Simulation summary

unsupported (112) nanosheet comprising 8 cationic layers of t-Hf0.5Zr0.5O2 (P42/nmc), indexed on a 3.6 × 3.6 × 5.2 Å cell, Hf and Zr in alternate planes, in-plane lattice relaxed, with areas as cut, bare; HSE06 on r2SCAN+rVV10 geometries (remark: not checked against measurements); parent-crystal ΔE vs. bulk monoclinic (P21/c): 124.8 meV per cation
free-standing (011) slab of polar orthorhombic (Pca21) HfO2 with 8 cation layers, polar axis c, with 4 H2O taken up on each face per 37 Å² cell; r2SCAN on r2SCAN+rVV10 geometries (remark: not checked against measurements); parent-crystal ΔE vs. bulk monoclinic (P21/c): 61.7 meV per cation
free-standing (001) slab of polar orthorhombic (Pca21) ZrO2 with 8 cation layers, polar axis c, with 2 H2O taken up on each face per 27 Å² cell, faces named by its polarization as cut; r2SCAN+rVV10 (remark: not checked against measurements); parent-crystal ΔE vs. bulk monoclinic (P21/c): 34.8 meV per cation